Simulation summary

According to PBEsol ΔSCF on r²SCAN+rVV10 geometries, a surface Zn atom (bonded to 3 O, and to N of the adsorbate; 1.3 Å below the adsorbate-free surface's top heavy atom) beside intact adsorbed HNMe2 on hydroxylated wurtzite ZnO(0001) surface with 5.6 OH per nm² in bridge sites (adsorbate coverage of 0.92 per nm²) (remark: the slab has an unscreened polarization field; the slab's own field lowers the top's lines by roughly 0.2 eV against the substrate's; a bond of the surface opens) has a core-level Zn 2p3/2 binding-energy shift (relative to the substrate's own line) of 0.16 eV. According to DD-RSH-CAM, barium at the indium position in InAl3P4 (P-43m, cubic) (ordered alloy) (remark: this charge state isn't settled) has a distance from the Ba atom to its nearest neighbour, P (charge +2) of 2.95 Å and a displacement of the Ba atom from the lattice site (charge +2) of 0.88 Å. According to ωB97M-V/SMD//B3LYP-D4, the aqueous cleavage of the Si-C bond of Si(OH)2F-CH3 (a cluster model of a low-k organosilicate) by two HF (3 further explicit waters, etchant at 1 mol/L, its parts already together, a second alternative to the lowest path found, associative path) (remark: this method missed its lab check) has a Gibbs energy barrier at 25 °C (largest rise from the reactants or any minimum reached first) of 153.5 kJ/mol. According to transition-state theory on rev-vdW-DF2//r²SCAN+rVV10, the reaction WF6 → WF5* + F* (dissociative adsorption) on adsorbate-free Ir(111) (cell cross-section 1.02 nm² parallel to the surface) (remark: r2SCAN+rVV10 missed its lab check on barriers; the saddle may be that of another motion) has a log10 of the rate constant of crossing the barrier in s⁻¹ (from the adsorbed state, 300 °C) of 4.5 and a log10 of the rate constant of crossing the barrier in s⁻¹ (from the adsorbed state, 400 °C) of 5.5. According to DD-PBE0 on HSE06 geometries, chromium at the indium position in bixbyite In2O3 (Ia-3, cubic) (charge +2, spin 1/2, on the In site with 6 O at a mean 2.19 Å, about C2 symmetry, nucleus: In with 6 O at 2.12 to 2.32 Å, 3.35 Å from the atom with the most spin, mean of 2 alike) has a quadrupole coupling eQVzz/h of ¹¹⁵In of -95.1 MHz and a net spin on the atom (in its Voronoi cell) of 0.004 electrons. At the r²SCAN+rVV10 level, the band of the O-C stretch of CH3 bonded to O (mixed with the bend of OH bonded to Si; the highest in wavenumber of 3 such; one mode per cell) at the reacting site before the step O-H* + O-Hf(OMe)3* → (O)2Hf(OMe)2* + MeOH (earlier: Hf(OMe)4 monomer binds at O-H and loses OMe as MeOH) on OH-terminated amorphous SiO2 (4.1 OH nm⁻²) (cell covering 1.5 square nanometres) (remark: one small patch, and a learned potential made the glass) shows a mean length of the stretching bonds of 1.400 Å, a Cartesian force constant between the bond's two atoms (along the bond) of 22.9 eV/Å² and a share of the named motion in the band of 50 %. At the rev-vdW-DF2 with HSE06 band edges level, potassium at the germanium position in zinc blende GeSi (F-43m, cubic) (μi = μi(pure element) for every species) (remark: not converged with the cell's size; not checked against measurements) shows a most stable charge with Fermi level in mid gap of 0.00 e. At the r²SCAN ΔSCF on r²SCAN+rVV10 geometries level, a C atom (bonded to 3 H and In; C-In 2.14 Å) of intact adsorbed InMe3 on AlN (0001) face with adsorbed fluorine (F/top-layer Al atomic ratio = 0.75) (adsorbate coverage of 1.00 per nm²) (remark: not checked against measurements; the slab has an unscreened polarization field; partly dissociated, with a bond stretched by over 18%; at best metastable, as a reacted form is lower; a bond of the surface opens) shows a core-level C 1s binding-energy shift (relative to C bonded to 3 H and In in gaseous InMe3) of 1.45 eV, an initial-state part of the C 1s shift (relative to C bonded to 3 H and In in gaseous InMe3) of 2.83 eV and a final-state (screening) part of the C 1s shift (relative to C bonded to 3 H and In in gaseous InMe3) of -1.38 eV. At the harmonic transition-state theory on optB88-vdW//rev-vdW-DF2 level, the reaction HCl* → Cl* + H* on Si-terminated NbSi2(10-12) precovered with 5.2 Cl per nm² (1.53 nm² cell) (remark: the same calculation in rev-vdW-DF2 missed its lab check on clean surfaces' barriers) shows a log10 of the forward rate constant in s⁻¹ (200 °C) of 9.7, a log10 of the forward rate constant in s⁻¹ (300 °C) of 10.1, a log10 of the forward rate constant in s⁻¹ (400 °C) of 10.4 and a log10 of the backward rate constant in s⁻¹ (300 °C, per site at unit coverages) of 1.2. At the PBE0-D3(BJ)//ωB97X-D3(BJ) level, gaseous BMe2(NiPr2) (name: (diisopropylamino)dimethylborane) (remark: not checked against measurements) shows an adiabatic ionization energy of 7.69 eV. At the RPBE//r²SCAN+rVV10 level, the reaction Zn* + 2 F* + 2 SiCl4(g) → Zn vacancy + ZnCl2(g) + 2 SiFCl3(g) at a top Zn atom (originally bonded to 5 F) on ZnF2(101) (simulation cell with a 1.32 nm² cross-section parallel to the surface) (remark: r2SCAN+rVV10 missed its lab check on which materials etch) shows an overall reaction energy per atom removed of -0.09 eV. According to ωB97M-V/SMD//B3LYP-D4, aqueous-phase Si–C scission by F⁻ in the SiF3-C(SiH3)3 cluster model of SiC or SiCO (3 extra explicit H2O, [etchant] = 1 M, associative pathway) (remark: this method missed its lab check; no saddle was found, so a constrained structure stands in for it; in ωB97M-V/SMD it lies below a neighboring minimum, so is no barrier from that side) has a Gibbs energy of the first transition state relative to the separated reactants (Si-F forms, 25 °C) of 36.9 kJ/mol.